Calculations on HfN₄TaTi₂ (Pmm2) (on the lattice of HfZrTi2N4) with HSE06 yield a density of states within about 0.2 eV of the Fermi level of 0.343 states/eV per atom.